Simulation summary

Bi4S3Sb4SeTe8, two-dimensional (2D) nanosheet | DFT-PBE (remark: doubtful: it includes the strain energy of another functional's geometry) | ΔE_mix vs. isostructural 2D BiSbSeTe2 and 2D BiSbSTe2 -0.317 meV atom⁻¹
Bi3Sb3SeS2Te6, sheet | PET-OMat-S (machine-learned potential) (remark: doubtful: the cell and its end members may not have kept one structure) | ΔE_mix vs. isostructural 2D BiSbSeTe2 and 2D BiSbSTe2 -0.198 meV atom⁻¹
Bi2SSb2SeTe4, two-dimensional (2D) nanosheet | DFT-PBE | ΔE_mix vs. isostructural 2D BiSbSeTe2 and 2D BiSbSTe2 -2.239 meV atom⁻¹
Bi4Sb4Se3STe8, sheet | DFT-PBE (remark: doubtful: it includes the strain energy of another functional's geometry) | ΔE_mix vs. isostructural 2D BiSbSeTe2 and 2D BiSbSTe2 -0.263 meV atom⁻¹